DFT results

1. RuO2 [Fm-3m], at 3 GPa: rSCAN (remark: doubtful: it includes the strain energy of another functional's geometry) enthalpy difference with respect to the rutile structure 134.2 meV atom⁻¹
2. trigonal SiO2 [P3121, no. 152], at 9 GPa: r²SCAN (remark: doubtful: it includes the strain energy of another functional's geometry) enthalpy difference with respect to the rutile structure 78.42 meV atom⁻¹